First-principles data

ωB97X-D3(BJ) gives the product complex for the gas-phase ligand-exchange reaction Co(CH2CHCH2)(CO)3 + SiH2I2 → CoI(CO)3 + SiH2ICH2CHCH2 (2S+1 = 1) a length of the Co–C bond that is cleaved in the reaction of 2.08 Å, a Mayer bond order (MBO) of the Co–C bond cleaved during the reaction of 1.20, a length of the Si–I bond that is cleaved in the reaction of 5.50 Å, a Mayer bond order (MBO) of the Si–I bond cleaved during the reaction of 0.00, a Co–I distance (bond formed in the reaction) of 2.56 Å and a Mayer bond order (MBO) of the Co–I bond created during the reaction of 0.77.